Crystal & Symmetry & Case & Method & Frequency below which heat is carried in 100 nm grains (50%) [cm-1] & Frequency below which heat is carried in 100 nm grains (90%) [cm-1] \\
\hline
Ag$_2$GaAlO$_4$ & No. 164 & evaluated at temperature T = 300 K & DFT-r2SCAN & 129 & 354 \\
TbAsSe & No. 62 & evaluated at temperature T = 600 K & DFT-r2SCAN & 81 & 146 \\
diholmium triselenide & No. 70 & evaluated at temperature T = 600 K & r²SCAN+rVV10 & 38 & 90 \\
ordered In$_{0.2}$Ga$_{0.8}$Sb & No. 160 & evaluated at temperature T = 600 K & r²SCAN+rVV10 & 54 & 113 \\
SrGeOS$_2$ & No. 19 & evaluated at temperature T = 600 K & DFT-r2SCAN & 47 & 289 \\
CoPdTeO$_6$ & No. 163 & evaluated at temperature T = 600 K & r²SCAN+U & 100 & 249 \\
Sr$_2$CrVO$_6$ & No. 225 & evaluated at temperature T = 600 K & r²SCAN+U & 149 & 343 \\
BaInGeF & No. 129 & evaluated at temperature T = 300 K & r²SCAN+rVV10 & 52 & 111 \\